{"compound": "bare α-quartz SiO2(0001), closed by siloxane bridges", "system": "recoil ejection of Si from the surface, outward normal impulse on the silicon atom, bound to the surface via 4 oxygen neighbors and recessed 0.63 Å from the highest atom, 1.44 nm² simulation cell at 0 K", "method": "r²SCAN", "remark": "not checked against measurements", "frozen-atom removal energy (to take neutral Si far away with every atom frozen) [eV]": 20.80}
{"compound": "Si(111), with one H on each top Si atom, then modified (added H: 5.2 per nm²)", "system": "recoil ejection of SiH3 from the surface, recoil group: whole SiH3, direction: outward normal, surface attachment: 1 Si-Si bond, depth of group's Si below highest atom: 0.55 Å, cell: 1.15 nm², temperature: 0 K", "method": "r2SCAN+rVV10 on r2SCAN geometries", "remark": "the same calculation in r2SCAN missed its lab check on differences between elements' cohesive energies", "frozen-atom removal energy (to take neutral SiH3 far away with every atom frozen) [eV]": 3.08}
{"compound": "(0001)-oriented beta-Si3N4 with 6.0 OH plus 6.0 NH per nm² of surface", "system": "recoil ejection of N from the surface, outward normal impulse on the nitrogen atom, bound to the surface via 3 silicon neighbors and recessed 1.18 Å from the highest atom, 1.50 nm² simulation cell at 0 K", "method": "r2SCAN+rVV10 on r2SCAN geometries", "remark": "not checked against measurements", "frozen-atom removal energy (to take neutral N far away with every atom frozen) [eV]": 11.76}
{"compound": "pristine Cu(111) after an uptake of 1.5 Cl atoms nm⁻²", "system": "recoil ejection of Cl from the surface, T = 0 K, cell area A = 0.66 nm², outward recoil ⊥ surface, outermost Cl bound to 3 substrate Cu atoms", "method": "RPBE on r2SCAN geometries", "remark": "the same calculation in r2SCAN missed its lab check on differences between elements' cohesive energies", "frozen-atom removal energy (to take neutral Cl far away with every atom frozen) [eV]": 2.90}
{"compound": "Si0.5Ge0.5(100)(2×1) with one H at each end of every dimer, after taking up 0.8 × 10¹⁴ HCl/cm²", "system": "recoil ejection of GeH2 from the surface, kick along the outward normal to the group GeH2 as a whole, which has 1 Ge-Si and 1 Ge-Ge bonds to the surface and whose Ge lies 1.76 Å below the highest atom, 1.22 nm² cell at 0 K", "method": "r²SCAN", "remark": "not checked against measurements", "frozen-atom removal energy (to take neutral GeH2 far away with every atom frozen) [eV]": 4.35}
{"compound": "Cl/TiN(100) at a coverage of 11.2 atoms/nm² on the initially bare surface", "system": "recoil ejection of Cl from the surface, momentum imparted along the outward normal to the topmost atom, Cl, held to the surface by 1 Cl-Ti bond, 0.71 nm² surface cell at 0 K", "method": "RPBE on r2SCAN geometries", "remark": "not checked against measurements", "frozen-atom removal energy (to take neutral Cl far away with every atom frozen) [eV]": 3.11}